First-principles data

Within r2SCAN+rVV10, a single Ag adatom at an A step (with a square microfacet) of Cu(111) is found to have a closest Cu contact distance at the base of the step of 2.59 Å, an atoms-in-molecules (Bader) charge at the step foot of -0.02 e and an absolute Hirshfeld spin magnetic moment at the base of the step of 0.00 Bohr magnetons.